First-principles data

Calculations on Pd substituting for Ni in Ba-Ni-Cu compound BaNi₂Cu₃ in Cmcm, no. 63 (1-in-8 replacement) with PBEsol yield a DOS within ~0.4 eV of EF of 0.719 states/eV per atom.
With r2SCAN, we obtain for the Cr-Fe-Ga compound CrFe₂Ga in F4̄3m, no. 216 a DOS within ~0.4 eV of EF of 0.839 states/eV per atom, a DOS spin polarization near EF of 22.21 % and a max. atomic spin moment ms of 2.764 μB.
Calculations on Mo substituting for Ti in TiCr2 in Fd-3m (1 in 8) with r2SCAN yield a DOS within ~0.4 eV of EF of 0.591 states/eV per atom.
Calculations on a neutral Sn vacancy defect (next to 2 Ge and 2 Si) in Ge₅SiSn₂ in Pm, no. 6 (32-atom simulation cell) with PBEsol yield a DOS within ~0.4 eV of EF of 0.264 states/eV per atom.